When CdRbBr2F (space group P21/m) is calculated with r2SCAN+rVV10, the calculated minimum direct band gap is 3.68 eV.
We ran hybrid DFT (HSE06) on ordered Hg0.5Zn0.5Te (space group I-42d) and found that its calculated minimum direct band gap is 1.05 eV, its calculated band gap including spin-orbit coupling is 0.75 eV and its calculated lowest direct bandgap including spin-orbit interaction is 0.75 eV.
When Yb-211 (CuYb2BaO5) is calculated with hybrid DFT (HSE06), the calculated minimum direct band gap is 3.62 eV.
We ran hybrid DFT (HSE06) on Mn2Ga2Se5 (space group P-3m1) and found that its calculated minimum direct band gap is 1.01 eV.
We ran hybrid DFT (HSE06) on ZnSeO3 (space group Pbca) and found that its calculated minimum direct band gap is 5.79 eV and its calculated band gap including spin-orbit coupling is 5.78 eV.
We ran hybrid DFT (HSE06) on ScAgTe3 (space group P21/m) and found that its calculated minimum direct band gap is 0.45 eV, its calculated band gap including spin-orbit coupling is 0.16 eV and its calculated lowest direct bandgap including spin-orbit interaction is 0.47 eV.
We ran hybrid DFT (HSE06) on Ca3Ge3Mo2O12 (space group Ia-3d) and found that its calculated minimum direct band gap is 2.73 eV.
We ran hybrid DFT (HSE06) on RuAgF6 (space group R-3) and found that its calculated minimum direct band gap is 2.01 eV.
When C14H11BrClNO (space group P-1) is calculated with hybrid DFT (HSE06), the calculated minimum direct band gap is 2.92 eV and the calculated band gap including spin-orbit coupling is 2.92 eV.
When C14H12BBrF4O2 (space group P-1) is calculated with hybrid DFT (HSE06), the calculated minimum direct band gap is 4.81 eV and the calculated band gap including spin-orbit coupling is 4.75 eV.
When Rb5OBrCl2 (space group Immm) is calculated with hybrid DFT (HSE06), the calculated minimum direct band gap is 1.93 eV and the calculated band gap including spin-orbit coupling is 1.93 eV.
We ran r2SCAN+rVV10 on C6H8BrNO (space group P21/c) and found that its calculated minimum direct band gap is 4.15 eV.
When VTiO3 (space group P1) is calculated with hybrid DFT (HSE06), the calculated minimum direct band gap is 1.18 eV.
We ran hybrid DFT (HSE06) on NpLaLi2Te4 (space group P2/m) and found that its calculated minimum direct band gap is 1.49 eV.
We ran hybrid DFT (HSE06) on phase Egg (AlSiO4H) and found that its calculated minimum direct band gap is 8.02 eV and its calculated band gap including spin-orbit coupling is 8.02 eV.
When HgRbSbCl6 (space group P312) is calculated with hybrid DFT (HSE06), the calculated minimum direct band gap is 3.71 eV, the calculated band gap including spin-orbit coupling is 3.40 eV and the calculated lowest direct bandgap including spin-orbit interaction is 3.70 eV.
We ran hybrid DFT (HSE06) on PuCeH2I4 (space group P-6m2) and found that its calculated minimum direct band gap is 3.06 eV.
When AmRb5O4 (space group Pmmn) is calculated with r2SCAN+rVV10, the calculated minimum direct band gap is 0.45 eV and the calculated band gap including spin-orbit coupling is 0.33 eV.
We ran r2SCAN+rVV10 on PmNdK2S4 (space group P2/m) (remark: 4f levels left out) and found that its calculated minimum direct band gap is 2.53 eV.
We ran r2SCAN+rVV10 on PmNaTe2 (space group R-3m) (remark: 4f levels left out) and found that its calculated minimum direct band gap is 2.35 eV, its calculated band gap including spin-orbit coupling is 1.08 eV and its calculated lowest direct bandgap including spin-orbit interaction is 2.07 eV.
When BeNaKF4 (space group P21/m) is calculated with hybrid DFT (HSE06), the calculated minimum direct band gap is 9.51 eV and the calculated band gap including spin-orbit coupling is 9.39 eV.
When Ba4OS3 (space group Pmm2) is calculated with r2SCAN+rVV10, the calculated minimum direct band gap is 2.43 eV.
We ran hybrid DFT (HSE06) on C14H13IN2PdS (space group P-1) and found that its calculated minimum direct band gap is 2.30 eV, its calculated band gap including spin-orbit coupling is 2.19 eV and its calculated lowest direct bandgap including spin-orbit interaction is 2.19 eV.
We ran hybrid DFT (HSE06) on CoRbCs2F6 (space group Immm) and found that its calculated minimum direct band gap is 4.19 eV.